crystal  case  method  remark  log10 of the permeation coefficient in mol/(m·s·Pa) (low-pressure limit, 200 °C, median of 5 cells)  log10 of the permeation coefficient in mol/(m·s·Pa) (low-pressure limit, 400 °C, median of 5 cells)  log10 of the permeation coefficient in mol/(m·s·Pa) (low-pressure limit, 900 °C, median of 5 cells)
non-crystalline SiO$_2$  one H2O molecule  transition-state theory on r²SCAN+rVV10  this method missed its lab check on average over such films; a learned potential made the glass; uncertain by an order of magnitude or more; a real film may be far more permeable; in some cells what the saddle joins is unconfirmed, or the barrier is only a lower bound for its path, or the gas only turns or shifts at the saddle, or one of the path's saddles is unconfirmed, so the barrier may be too low, or the top is approximate, as no saddle converged, or a lower path may be missing  -17.4  -16.7  -15.8